At the DFT (r2SCAN) level, PuSF in P4/nmm shows a Re(ε) at 633 nm of 5.8 and an imaginary part of the dielectric function at 633 nm of 1.2. According to DFT (r2SCAN), Ti₃Pt₅ in Ibam has an elastic tensor component C44 of 94.5 GPa, an elastic tensor component C55 of 91.2 GPa and an elastic tensor component C66 of 49.9 GPa. At the DFT (r2SCAN) level, Mg₁₅Hf in P6̄m2 shows a volume of 22.4 Å³/atom. At the r²SCAN+rVV10 level, C₁₈H₁₅ClN₂O₂ in P1̄ shows an enthalpy of formation of -0.14 eV per atom. According to DFT (r2SCAN), Ca₃InO in P6₃/mmc has an elastic tensor component C11 of 87.1 GPa, an elastic tensor component C12 of 29.8 GPa, an elastic tensor component C13 of 11.2 GPa, an elastic tensor component C33 of 114 GPa and an elastic tensor component C44 of 10.0 GPa. According to r²SCAN+U, CoV₅O₁₂ in P1 has an electron DOS effective mass of 4.4 m₀, a 300 K effective density of conduction-band states N_C of 2.3e+20 cm⁻³, a gap to the next-higher conduction band in the same spin channel of 0.01 eV, an exchange splitting between the conduction band minima of the two spin channels of 0.29 eV, a hole mass of 2.8 m₀ and a density of states effective mass of holes of 1.8 m₀. According to hybrid DFT (HSE06), AcCrOSe2 in C2/m has a calculated smallest valence-to-conduction band separation at the same k-point of 0.94 eV. At the DFT (r2SCAN) level, SrPt₂Al₃ in C2/m shows a mean Bader basin volume V_Bader of Sr of 17.6 Å3, a mean Bader basin volume V_Bader of Pt of 35.2 Å3 and a mean Bader basin volume V_Bader of Al of 8.8 Å3. At the r²SCAN+rVV10 level, AsI3 in P-31m shows an E_hull of 10 meV atom⁻¹, a cohesion energy of 2.04 eV per atom, a D_calc of 5.07 g/cm3 and an energy of formation including the spin-orbit interaction of -0.181 eV per atom. When AsI3 (R-3) is measured, the cohesive energy is 1.76 eV per atom (heats of formation) and the formation enthalpy is -13.6 kcal/mol (298 K). When AsI3 (hexagonal, R-3) is measured, the density is 4.73 g/cm³ (298 K). According to DFT (r2SCAN), Sr2Pd3AlSn4 in P-4m2 has a volume of 23.5 Å³/atom. At the DFT (r2SCAN) level, IrPd3Ge4 in Pm shows a calculated E_gap with SO coupling of 0.00 eV. At the DFT (r2SCAN) level, TiVN in P2₁/c shows a reflectance at 450 nm of 53 %, a reflectance at 550 nm of 55 %, a reflectance at 633 nm of 54 % and a reflectance at 650 nm of 54 %. According to r²SCAN+U+rVV10, Cs₂AgMnCl₅ in Cmc2₁ has an E_hull of 64 meV atom⁻¹ and a D_calc of 3.73 g/cm3. At the DFT (r2SCAN) level, MgZr4In in Cmmm shows an imaginary part of the interband dielectric function at 3 eV of 14 and an imaginary part of the interband dielectric function at 5 eV of 8.4. At the DFT (r2SCAN) level, La₂Cu₁₅Zn₂ in R3̄m shows a resistivity × MFP, worst axis of 16.2 ×10⁻¹⁶ Ω m². According to DFT (r2SCAN), Li₃PmY₂S₆ in C2/m (remark: 4f levels left out) has an E_hull of 3 meV atom⁻¹ and a D_calc of 3.55 g/cm3. At the DFT (r2SCAN) level, TmNiC2 in Amm2 shows a plasma frequency of 3.34 eV, a Fermi-surface rms average of v_F of 4.62 ×10⁵ m/s, a ρ_0λ product of 21.0 ×10⁻¹⁶ Ω m², a ħω_p,min of 1.90 eV, a Drude plasma energy (maximum over directions) of 4.83 eV and a resistivity–mean free path product along the best axis of 9.96 ×10⁻¹⁶ Ω m². According to DFT (r2SCAN), LiEu₃O₄ in Pnma has an enthalpy of formation of -2.95 eV per atom. According to r²SCAN+rVV10, Si₂SeS₃ in Cm has an electron effective mass m_e* at 9° from the (001) normal of 0.63 m₀, an electron effective mass at 9° from the a axis of 0.82 m₀ and an effective electron mass in the b direction of 2.0 m₀. According to DFT (r2SCAN), Mg₂AgAu₂ in C2/m has an unscreened plasma energy of the conduction electrons of 7.68 eV, a minimum unscreened ħω_p over polarizations of 7.04 eV, a Q_LSP (−ε′/ε″) at 633 nm of 1.1, a solar absorptance of an opaque sample of 21 %, a fraction of daylight transmitted by a 10-nm-thick film of 32 % and a spectral extent of optical hyperbolicity of 0.00 eV. At the r²SCAN+U level, V7Sb3O24 in P1 shows a 2p orbital population per O atom (occupied states) of 4.9 and a barycentre of the filled part of the O 2p band referenced to the valence band edge E_v of -3.86 eV. According to r²SCAN+rVV10, Au(O₂)Cl in C2/c has an effective mass of holes at 8° to the bc-plane normal of 0.32 m₀, a hole effective mass m_h* at 8° from [001] of 0.71 m₀ and an effective mass of holes in the b direction of 1.2 m₀. At the r²SCAN+rVV10 level, Ag₂ZnGeTe₄ in I4̄2m shows a V_zz(Ge) of 0.73 ×10²¹ V/m², an asymmetry parameter η of the Ge EFG tensor of 0.00, a Ge quadrupolar coupling constant C_Q (absolute value) of 3.48 MHz, a position of the highest-frequency peak in the germanium NQR spectrum of 0.580 MHz, a V_zz(Te) of 47.5 ×10²¹ V/m² and an asymmetry parameter η of the Te EFG tensor of 0.53. According to DFT (r2SCAN), La₂ZnAl in Pmm2 has an imaginary part of the interband dielectric function at 0.5 eV of 57, an imaginary part of the interband dielectric function at 0.75 eV of 38, an imaginary part of the interband dielectric function at 1 eV of 37, an imaginary part of the interband dielectric function at 1.25 eV of 42, an imaginary part of the interband dielectric function at 1.5 eV of 37 and an imaginary part of the interband dielectric function at 2 eV of 24. According to DFT (r2SCAN), LaIr3Si2 in Imma has a shear elastic modulus of 110 GPa, a modulus of elasticity in tension of 280 GPa, a ν of 0.27, a D_calc of 12.8 g/cm3, a hydrostatic bulk modulus of 207 GPa and an elastic anisotropy index Aᵁ of 0.19. According to r²SCAN+U+rVV10, NiTcCl₆ in P3̄1m has a nearest-neighbour Tc–Cl distance of 2.36 Å and a nearest-neighbour Ni–Cl distance of 2.40 Å. At the DFT (r2SCAN) level, Sr₂PtIn₆ in P3̄m1 shows a DOS(E_F) of 0.46 per eV per atom. At the DFT (r2SCAN) level, Sr₂CaPd₃As₄ in P4̄m2 shows a plasma frequency of 3.08 eV, a Fermi-surface rms average of v_F of 4.68 ×10⁵ m/s, a ρ_0λ product of 25.3 ×10⁻¹⁶ Ω m², a ħω_p,min of 1.64 eV, a Drude plasma energy (maximum over directions) of 3.59 eV and a resistivity–mean free path product along the best axis of 19.1 ×10⁻¹⁶ Ω m². At the r²SCAN+U level, TlCrMo₂O₈ in Pnma shows a VB1–VB2 splitting in the spin channel of the VBM of 0.00 eV. According to DFT (r2SCAN), K₃Ag₂HgF₉ in C2/m has an absolute value of the spin moment μ_S at the Ag site (SOC included) of 0.37 μ_B. According to r²SCAN+rVV10, K₂TlUSe₄ in P2/m has an effective electron mass in the b direction of 3.5 m₀ and a c-axis electron effective mass of 42 m₀. At the DFT (r2SCAN) level, Rh₅AgIn₄ in P4/mmm shows a colour parameter L* of 77, a CIELAB a* of -1, a CIE 1976 b* coordinate of 4 and a C* (CIELAB color) of 4.